Calculated properties

According to r²SCAN, HfTa3Si2 (space group Fmm2) has a second-highest principal plasma energy divided by the highest of 0.66, a flat-surface solar absorptance of 45 %, a visible light transmission (VLT) at 200 nm film thickness of 0.00 %, a plasmonic quality factor −ε$_1$/ε$_2$ at 555 nm of 0.00, a R(555 nm) of 51 % and a polarization-dependent reflectance difference (555 nm) of 8 points.

According to r²SCAN, trigonal Ti$_3$TaAl$_2$C$_2$ (space group P3m1, no. 156) has a second-highest principal plasma energy divided by the highest of 1, a flat-surface solar absorptance of 49 %, a visible light transmission (VLT) at 10 nm film thickness of 31 %, a plasmonic quality factor −ε$_1$/ε$_2$ at 633 nm of 0.00, a R(633 nm) of 44 % and a polarization-dependent reflectance difference (633 nm) of 3 points.

At the r²SCAN level, orthorhombic BaGaBi$_2$ (space group Cmcm, no. 63) shows a second-highest principal plasma energy divided by the highest of 0.92, a flat-surface solar absorptance of 50 %, a visible light transmission (VLT) at 10 nm film thickness of 46 %, a plasmonic quality factor −ε$_1$/ε$_2$ at 633 nm of 0.00, a R(633 nm) of 40 % and a polarization-dependent reflectance difference (633 nm) of 13 points.

According to r²SCAN, Hg2SnGeAs4 (space group I-4) (remark: only rough, in a semimetal) has a second-highest principal plasma energy divided by the highest of 0.82.

According to r²SCAN, ZrNb2C3 (space group P-3m1) has a second-highest principal plasma energy divided by the highest of 1, a flat-surface solar absorptance of 45 %, a visible light transmission (VLT) at 10 nm film thickness of 50 %, a plasmonic quality factor −ε$_1$/ε$_2$ at 633 nm of 0.03, a R(633 nm) of 39 % and a polarization-dependent reflectance difference (633 nm) of 1 points.

According to r²SCAN, monoclinic Ho$_3$Pt$_4$Al$_7$ (space group C2/m, no. 12) has a second-highest principal plasma energy divided by the highest of 0.65, a flat-surface solar absorptance of 37 %, a visible light transmission (VLT) at 10 nm film thickness of 26 %, a plasmonic quality factor −ε$_1$/ε$_2$ at 633 nm of 0.38, a R(633 nm) of 62 % and a polarization-dependent reflectance difference (633 nm) of 2 points.

At the r²SCAN level, TaW3 (space group Fm-3m) shows a second-highest principal plasma energy divided by the highest of 1, a flat-surface solar absorptance of 37 %, a visible light transmission (VLT) at 10 nm film thickness of 22 %, a plasmonic quality factor −ε$_1$/ε$_2$ at 633 nm of 0.22, a R(633 nm) of 59 % and a polarization-dependent reflectance difference (633 nm) of 0 points.

At the r²SCAN level, Ta3WTe2S6 (space group Imm2) shows a second-highest principal plasma energy divided by the highest of 0.85, a flat-surface solar absorptance of 67 %, a visible light transmission (VLT) at 10 nm film thickness of 49 %, a plasmonic quality factor −ε$_1$/ε$_2$ at 633 nm of 0.00, a R(633 nm) of 29 % and a polarization-dependent reflectance difference (633 nm) of 9 points.

According to r²SCAN+rVV10, Y4CBi2 (space group I4/mmm) has a second-highest principal plasma energy divided by the highest of 1, a flat-surface solar absorptance of 57 %, a visible light transmission (VLT) at 10 nm film thickness of 48 %, a plasmonic quality factor −ε$_1$/ε$_2$ at 633 nm of 0.00, a R(633 nm) of 26 % and a polarization-dependent reflectance difference (633 nm) of 10 points.

At the r²SCAN level, monoclinic Zr$_2$PtSi$_2$ (space group C2/m, no. 12) shows a second-highest principal plasma energy divided by the highest of 0.89, a flat-surface solar absorptance of 47 %, a visible light transmission (VLT) at 10 nm film thickness of 24 %, a plasmonic quality factor −ε$_1$/ε$_2$ at 633 nm of 0.00, a R(633 nm) of 51 % and a polarization-dependent reflectance difference (633 nm) of 9 points.

At the r²SCAN level, alpha-Ta2C (space group P-3m1) shows a second-highest principal plasma energy divided by the highest of 0.91, a flat-surface solar absorptance of 46 %, a visible light transmission (VLT) at 200 nm film thickness of 0.00 %, a plasmonic quality factor −ε$_1$/ε$_2$ at 555 nm of 0.00, a R(555 nm) of 50 % and a polarization-dependent reflectance difference (555 nm) of 3 points.

According to r²SCAN, 1T-titanium ditelluride has a second-highest principal plasma energy divided by the highest of 1, a flat-surface solar absorptance of 54 %, a visible light transmission (VLT) at 10 nm film thickness of 42 %, a plasmonic quality factor −ε$_1$/ε$_2$ at 633 nm of 0.00, a R(633 nm) of 35 % and a polarization-dependent reflectance difference (633 nm) of 1 points.

At the r²SCAN level, BiSc4Te3 (space group P63/mmc) shows a second-highest principal plasma energy divided by the highest of 1, a flat-surface solar absorptance of 60 %, a visible light transmission (VLT) at 10 nm film thickness of 56 %, a plasmonic quality factor −ε$_1$/ε$_2$ at 633 nm of 0.00, a R(633 nm) of 30 % and a polarization-dependent reflectance difference (633 nm) of 2 points.

At the r²SCAN level, orthorhombic Hf$_2$Sn (space group Pnma, no. 62) shows a second-highest principal plasma energy divided by the highest of 0.84, a flat-surface solar absorptance of 45 %, a visible light transmission (VLT) at 10 nm film thickness of 21 %, a plasmonic quality factor −ε$_1$/ε$_2$ at 633 nm of 0.00, a R(633 nm) of 53 % and a polarization-dependent reflectance difference (633 nm) of 6 points.

According to r²SCAN+rVV10, Y2In (space group P63/mmc) has a second-highest principal plasma energy divided by the highest of 0.87, a flat-surface solar absorptance of 48 %, a visible light transmission (VLT) at 10 nm film thickness of 32 %, a plasmonic quality factor −ε$_1$/ε$_2$ at 633 nm of 0.02, a R(633 nm) of 50 % and a polarization-dependent reflectance difference (633 nm) of 2 points.

According to r²SCAN, orthorhombic Cu$_2$GeTeSe$_2$ (space group Imm2, no. 44) (remark: only rough, in a semimetal) has a second-highest principal plasma energy divided by the highest of 0.65.

At the r²SCAN level, Ti5MnSb2 (space group I4/mcm) shows a second-highest principal plasma energy divided by the highest of 0.53, a flat-surface solar absorptance of 46 %, a visible light transmission (VLT) at 10 nm film thickness of 24 %, a plasmonic quality factor −ε$_1$/ε$_2$ at 633 nm of 0.00, a R(633 nm) of 53 % and a polarization-dependent reflectance difference (633 nm) of 2 points.

According to r²SCAN, Zr₃TlN (space group Pm-3m) has a second-highest principal plasma energy divided by the highest of 1, a flat-surface solar absorptance of 45 %, a visible light transmission (VLT) at 10 nm film thickness of 16 %, a plasmonic quality factor −ε$_1$/ε$_2$ at 633 nm of 0.00, a R(633 nm) of 46 % and a polarization-dependent reflectance difference (633 nm) of 0 points.

At the r²SCAN level, cubic Hf$_3$Zn$_3$N (space group Fd$\bar{3}$m, no. 227) shows a second-highest principal plasma energy divided by the highest of 1, a flat-surface solar absorptance of 47 %, a visible light transmission (VLT) at 10 nm film thickness of 27 %, a plasmonic quality factor −ε$_1$/ε$_2$ at 633 nm of 0.00, a R(633 nm) of 53 % and a polarization-dependent reflectance difference (633 nm) of 0 points.

According to r²SCAN, rhombohedral silver bismuth telluride (AgBiTe$_2$) (space group R$\bar{3}$m, no. 166) (remark: only rough, in a semimetal) has a second-highest principal plasma energy divided by the highest of 0.94.

According to r²SCAN, orthorhombic Sr$_3$GaGe$_3$ (space group Imm2, no. 44) has a second-highest principal plasma energy divided by the highest of 0.58, a flat-surface solar absorptance of 58 %, a visible light transmission (VLT) at 10 nm film thickness of 35 %, a plasmonic quality factor −ε$_1$/ε$_2$ at 633 nm of 0.00, a R(633 nm) of 34 % and a polarization-dependent reflectance difference (633 nm) of 14 points.

At the r²SCAN level, C36 Laves phase MgNi$_2$ shows a second-highest principal plasma energy divided by the highest of 1, a flat-surface solar absorptance of 33 %, a visible light transmission (VLT) at 200 nm film thickness of 0.00 %, a plasmonic quality factor −ε$_1$/ε$_2$ at 555 nm of 0.60, a R(555 nm) of 63 % and a polarization-dependent reflectance difference (555 nm) of 1 points.

According to r²SCAN, orthorhombic silver sulfide (Ag$_2$S) (space group P2$_1$2$_1$2$_1$, no. 19) (wavelength: 633, thickness: 10) (remark: only rough, in a semimetal) has a second-highest principal plasma energy divided by the highest of 0.69.

According to r²SCAN+rVV10, Au4InSb3 (space group P-6m2) has a second-highest principal plasma energy divided by the highest of 1, a flat-surface solar absorptance of 25 %, a visible light transmission (VLT) at 10 nm film thickness of 21 %, a plasmonic quality factor −ε$_1$/ε$_2$ at 633 nm of 0.73, a R(633 nm) of 72 % and a polarization-dependent reflectance difference (633 nm) of 5 points.